DFT results

## TeTi<sub>5</sub> (Cmmm)
r2SCAN results
resistivity–mean free path product along the worst axis: 39.0 ×10⁻¹⁶ Ω m²

## PrRh6Ge4 (P-6m2, No. 187)
r2SCAN results
resistivity–mean free path product along the worst axis: 25.7 ×10⁻¹⁶ Ω m²

## Pd<sub>2</sub>SiY (Pnma)
r2SCAN results
resistivity–mean free path product along the worst axis: 48.7 ×10⁻¹⁶ Ω m²

## B82-AlZr<sub>2</sub> (P6<sub>3</sub>/mmc)
r2SCAN results
resistivity–mean free path product along the worst axis: 15.4 ×10⁻¹⁶ Ω m²

## InMg<sub>3</sub>Pt<sub>2</sub> (Cmmm)
r2SCAN results
resistivity–mean free path product along the worst axis: 13.9 ×10⁻¹⁶ Ω m²

## As<sub>3</sub>Ir<sub>4</sub>La<sub>2</sub>Mg (P-4m2)
r2SCAN results
resistivity–mean free path product along the worst axis: 25.6 ×10⁻¹⁶ Ω m²

## FeGe<sub>2</sub>In<sub>3</sub>Sc<sub>3</sub> (P-62m)
r2SCAN results
resistivity–mean free path product along the worst axis: 45.1 ×10⁻¹⁶ Ω m²

## Ge<sub>4</sub>TiY (Amm2)
r2SCAN results
resistivity–mean free path product along the worst axis: 61.0 ×10⁻¹⁶ Ω m²

## CoLaN<sub>3</sub> (Cmmm)
r2SCAN results
resistivity–mean free path product along the worst axis: 101 ×10⁻¹⁶ Ω m²

## Ge<sub>4</sub>La<sub>3</sub>Rh<sub>4</sub> (Immm)
r2SCAN results
resistivity–mean free path product along the worst axis: 50.9 ×10⁻¹⁶ Ω m²

## HfPdGa2 (P4/mmm)
r2SCAN results
resistivity–mean free path product along the worst axis: 12.2 ×10⁻¹⁶ Ω m²

## Fe<sub>6</sub>RhV (P4/mmm)
r2SCAN results
resistivity–mean free path product along the worst axis: 13.6 ×10⁻¹⁶ Ω m²
current spin polarisation P: 24 %

## F<sub>8</sub>NaZr<sub>2</sub> (C2/m)
r2SCAN results
resistivity–mean free path product along the worst axis: 756 ×10⁻¹⁶ Ω m²
current spin polarisation P: 100 %

## BRh<sub>5</sub>Si<sub>2</sub> (Pbam)
r2SCAN results
resistivity–mean free path product along the worst axis: 34.8 ×10⁻¹⁶ Ω m²

## CrNi<sub>2</sub>Se<sub>4</sub> (P-1)
r2SCAN results
resistivity–mean free path product along the worst axis: 70.3 ×10⁻¹⁶ Ω m²

## HfNi<sub>2</sub>Pt (P4/mmm)
r2SCAN results
resistivity–mean free path product along the worst axis: 78.0 ×10⁻¹⁶ Ω m²